Formula; Symmetry; System; experimental value; Theory; Result
2H-CuGaO2; P63/mmc; -; CuGaO2 (delafossite): optical gap = 3.6 eV (direct absorption edge); PBE0+D4; computed band gap 3.3 eV
GaB3N2As2; P3m1; on the lattice of GaB3N2P2; -; r2SCAN+rVV10; computed smallest direct gap 0.799 eV